Simulation summary

Calculations on Na2TlCl5 [Cmcm] with HSEsol, of the electrons alone, at long wavelengths yield a birefringence of 0.092 and an index of refraction (n) of 1.674.